DFT results

| crystal | case | method | remark | mean F–cation distance for 3-fold cation-coordinated F inside the film [Å] | mean Bader charge on F with 3 cation neighbors, film interior [e] |
|---|---|---|---|---|---|
| freestanding HfO₂ membrane with (111) faces and 2 cation layers, derived from the polar oIII polymorph (Pca2_1) | c-axis polarization, substitution of 2 F for one O on both sides of the slab (4 per side, cell area 45 Å²) | r2SCAN+rVV10 | not checked against measurements; it may have no barrier to the lower form; only metastable | 2.30 | -0.80 |